Simulation summary

formula & space group & system & functional & remark & result & expt. \\
\hline
trigonal CrN4WZn2 & P3m1, #156 & 1/1 SL & SOGGA & - & D(E) averaged from about 0.4 eV below to about 0.4 eV above EF 0.132 states/eV per atom & - \\
tetragonal CoFe4NiPt6 & P4/mmm, #123 & 2/2 SL & DFT-HSE06 & - & magnetic moment per atom 1.57 μ_B/atom & - \\
tetragonal AlC2MgY6 & P4/mmm, #123 & 1/1 SL & MACE-MPA-0 (machine-learned potential) & - & B0 71 GPa & - \\
rhombohedral Cu2LaO6Pr & R-3, #148 & 2/2 SL & DFT-PBEsol & - & magnetic moment per atom 0.15 μ_B/atom & - \\
Cr4CoRh & Pmma & 2 + 2 superlattice & LDA+SOC & - & D(E) averaged from about 0.4 eV below to about 0.4 eV above EF 1.049 states/eV per atom; max. atomic spin moment ms 0.000 μB & - \\
hexagonal Co4NiPt & P6/mmm, #191 & - & DFT (LDA) & doubtful & E_MCA (positive: easy axis, negative: easy plane) -0.509 meV atom⁻¹; magnetocrystalline anisotropy energy density (positive for an easy axis) -7.367 MJ/m³ & - \\
F2NpO2 & - & nanosheet, bilayer, 0° twist, O atop F & rev-vdW-DF2 & - & magnetic moment per atom 0.20 μ_B/atom & - \\
tetragonal AuFeY2 & P4/mmm, #123 & - & r2SCAN+SOC & doubtful & max. atomic spin moment ms 2.214 μB & - \\
tetragonal BiBrO & - & - & rev-vdW-DF2 & - & E_form -1.37 eV atom⁻¹ & formation enthalpy = -297 kJ/mol, or -1.03 eV/atom \\
L12 FePt3 & Pm-3m & - & DFT-PBEsol & not the ground state; doubtful & orbital moment of the most magnetic element 0.078 μB & - \\
orthorhombic AlGaNi2Pd2Pt2 & Pmmm, #47 & 1/1 SL & DFT-r2SCAN & - & D(E) averaged from about 0.4 eV below to about 0.4 eV above EF 0.605 states/eV per atom; near-EF spin polarization -52.61 %; max. atomic spin moment ms 0.670 μB & - \\
AgCu6In & P-6m2 & - & DFT-r2SCAN & - & computed band gap Eg 0.00 eV & - \\
Sr3Ca3SeTeS4 & P1 & 1 + 1 superlattice & PET-OMat-S (machine-learned potential) & - & B0 46 GPa & - \\
monoclinic Al2CaPd4Sr & P2_1/m, #11 & 2/2 SL & MACE-MPA-0 (machine-learned potential) & - & G_Hill 19.82 GPa; Young's modulus (Voigt–Reuss–Hill average) 51.93 GPa; isotropic Poisson ratio (VRH) 0.310; longitudinal sound speed in the polycrystalline material 3.512 km/s; isotropic aggregate VS 1.843 km/s; Debye temperature from elastic wave velocities 220.4 K & - \\
trigonal BiCs2S4Sb & P3m1, #156 & 3/3 SL & PET-OMAD-S (machine-learned potential) & - & B0 39 GPa & - \\
rhombohedral Cu3Mg2Pt & R-3m, #166 & - & vdW-DF2 & - & computed band gap Eg 0.00 eV & - \\